Simulation summary

cubic boron nitride, complex of Mg incorporated on the B sublattice and a H interstitial, charge -1, spin 1/2, about C3v symmetry, nucleus: N with 4 B at 1.56 to 1.59 Å, 3.14 Å from the atom with the most spin, mean of 3 alike by r2SCAN on HSE06 geometries (remark: this charge is never the stable one; the sign means little, as η is near 1) => ¹⁴N quadrupole coupling constant e²qQ/h 0.14 MHz